Computed values

Formula & Space group & Theory & Remark & Result \\
\hline
ordered Mo$_{0.25}$W$_{0.75}$Pt$_2$ & C2/m, #12 & PET-OMAD-S (machine-learned potential) & - & shear modulus (Hill average) 135.2 GPa; Young's modulus (Hill average) 352.0 GPa; highest zone-centre vibration of the computed cell 207.0 cm⁻¹; energy of mixing from WPt2 and MoPt2 in the Immm structure -0.005 meV/atom; Poisson's ratio (Hill average) 0.301; longitudinal speed of sound in a polycrystal 4.823 km/s \\
In$_3$GaAl$_2$AsSb$_5$ & P1, #1 & MACE-MPA-0 (machine-learned potential) & - & shear modulus (Hill average) 21.31 GPa; Young's modulus (Hill average) 55.44 GPa; highest zone-centre vibration of the computed cell 305.9 cm⁻¹; energy of mixing from Ga4Al2AsSb5 and In4Al2AsSb5 in the C2 structure -0.006 meV/atom; Poisson's ratio (Hill average) 0.301; Vickers hardness (empirical estimate) 3.218 GPa \\
CuZnCdInS$_4$ & I$\bar{4}$, #82 & r²SCAN & - & shear modulus (Hill average) 25.82 GPa; Young's modulus (Hill average) 69.14 GPa; highest zone-centre vibration of the computed cell 321.7 cm⁻¹; energy of mixing from CuCd2InS4 and CuZn2InS4 in the I-42m structure -0.162 meV/atom; Poisson's ratio (Hill average) 0.339; longitudinal speed of sound in a polycrystal 4.782 km/s \\
HfTi$_2$C & Cmmm, #65 & PET-MAD-S 1.6 (machine-learned potential) & - & shear modulus (Hill average) 90.69 GPa; Young's modulus (Hill average) 223.2 GPa; Poisson's ratio (Hill average) 0.230; longitudinal speed of sound in a polycrystal 5.773 km/s; transverse speed of sound in a polycrystal 3.417 km/s; elastic Debye temperature 453.9 K \\
Sr$_2$SH$_2$ & P$\bar{3}$m1, #164 & r²SCAN & - & shear modulus (Hill average) 29.45 GPa; Young's modulus (Hill average) 72.06 GPa; elastic constant C11 78.80 GPa; elastic constant C12 21.91 GPa; elastic constant C13 27.14 GPa; elastic constant C33 81.35 GPa \\
RhIn$_2$ & I4/mcm, #140 & MACE-MPA-0 (machine-learned potential) & - & shear modulus (Hill average) 40.29 GPa; Young's modulus (Hill average) 101.9 GPa; elastic constant C11 117.3 GPa; elastic constant C12 69.67 GPa; elastic constant C13 35.16 GPa; elastic constant C33 134.3 GPa \\
ordered Ba$_{0.25}$Ca$_{0.75}$O & Pm$\bar{3}$m, #221 & HSE & - & shear modulus (Hill average) 59.89 GPa; Young's modulus (Hill average) 149.4 GPa; Poisson's ratio (Hill average) 0.247; longitudinal speed of sound in a polycrystal 6.547 km/s; transverse speed of sound in a polycrystal 3.794 km/s; elastic Debye temperature 497.1 K \\
Co$_3$Cu$_4$ & Imm2, #44 & MEAM (force field) & - & shear modulus (Hill average) 64.67 GPa; Young's modulus (Hill average) 171.6 GPa; Poisson's ratio (Hill average) 0.327; longitudinal speed of sound in a polycrystal 5.355 km/s; transverse speed of sound in a polycrystal 2.716 km/s; elastic Debye temperature 399.6 K \\
Sr$_{12}$Si$_3$GeO$_4$ & Pm, #6 & MACE-MPA-0 (machine-learned potential) & - & shear modulus (Hill average) 33.00 GPa; Young's modulus (Hill average) 80.82 GPa; highest zone-centre vibration of the computed cell 319.0 cm⁻¹; energy of mixing from Sr3SiO and Sr3GeO in the Pnma structure -1.490 meV/atom; Poisson's ratio (Hill average) 0.225; longitudinal speed of sound in a polycrystal 4.753 km/s \\
BeHg$_2$S$_3$ & Cmc2$_1$, #36 & PET-OMat-S (machine-learned potential) & - & shear modulus (Hill average) 24.91 GPa; Young's modulus (Hill average) 65.82 GPa; highest zone-centre vibration of the computed cell 502.1 cm⁻¹; Poisson's ratio (Hill average) 0.322; longitudinal speed of sound in a polycrystal 3.841 km/s; transverse speed of sound in a polycrystal 1.970 km/s \\
TaV$_4$Pd & Cmmm, #65 & MACE-MPA-0 (machine-learned potential) & - & shear modulus (Hill average) 57.76 GPa; Young's modulus (Hill average) 154.0 GPa; highest zone-centre vibration of the computed cell 240.4 cm⁻¹; energy of mixing from V5Pd and Ta5Pd in the Cmmm structure 21.64 meV/atom; Poisson's ratio (Hill average) 0.333; longitudinal speed of sound in a polycrystal 4.989 km/s \\
Cd$_2$Zn$_4$S$_2$Te$_3$Se & Cm, #8 & PET-MAD-S 1.6 (machine-learned potential) & - & shear modulus (Hill average) 22.74 GPa; Young's modulus (Hill average) 59.52 GPa; highest zone-centre vibration of the computed cell 296.9 cm⁻¹; energy of mixing from CdZn2STe2 and CdZn2SSe2 in the P3m1 structure 4.748 meV/atom; Poisson's ratio (Hill average) 0.309; longitudinal speed of sound in a polycrystal 3.936 km/s \\
WNiIrCo & Ama2, #40 & r²SCAN & doubtful & shear modulus (Hill average) 130.2 GPa; Young's modulus (Hill average) 340.0 GPa; highest zone-centre vibration of the computed cell 259.6 cm⁻¹; Poisson's ratio (Hill average) 0.305; longitudinal speed of sound in a polycrystal 5.378 km/s; transverse speed of sound in a polycrystal 2.848 km/s \\
Cd3ZnSTe2Se & Pm & Stillinger-Weber (force field) & - & shear modulus (Hill average) 24.33 GPa; Young's modulus (Hill average) 63.12 GPa; highest zone-centre vibration of the computed cell 383.1 cm⁻¹; energy of mixing from Cd3ZnSTe3 and Cd3ZnSSe3 in the Amm2 structure 23.11 meV/atom; Poisson's ratio (Hill average) 0.297; longitudinal speed of sound in a polycrystal 3.870 km/s \\
PdNiCu$_4$ & P4/mmm, #123 & EAM (force field) & doubtful: it relaxed to a cell whose proportions differ from the given one's by over 8% & shear modulus (Hill average) 43.82 GPa; Young's modulus (Hill average) 118.3 GPa; elastic constant C11 207.5 GPa; elastic constant C12 67.06 GPa; elastic constant C13 116.7 GPa; elastic constant C33 171.5 GPa \\
VB$_2$F$_8$ & C2/m, #12 & rVV10 & - & shear modulus (Hill average) 8.41 GPa; Young's modulus (Hill average) 21.79 GPa; largest spin moment on one atom 2.416 μB; Poisson's ratio (Hill average) 0.296 \\